| Compound | Symmetry | System | Functional | Volume [Å³ per atom] |
|---|---|---|---|---|
| Y₄RhTe₃ | Cmmm | - | SevenNet-l3i5 (machine-learned potential) | 29.2 |
| CoNi₃Se₂S₂ | Cmm2 | - | DFT (r2SCAN) | 17.5 |
| InSe | C2/m | -0.5% biaxial strain in the (100) plane | HSE06+D3 | 28.0 |
| Ga₄Al₃P₃Sb₄ | R3m | - | DFT-PBEsol | 25.1 |
| MgCdZn2S4 | R3m | - | DFT (r2SCAN) | 21.7 |
| CsAu₂PO₄ | I4̄2m | - | DFT (r2SCAN) | 16.0 |
| YGa₃ | Pm3̄m | - | PET-MAD-S 1.6 (machine-learned potential) | 19.3 |
| Mg₆Zn₃HgS₂Te₈ | Cm | - | DFT (r2SCAN) | 30.2 |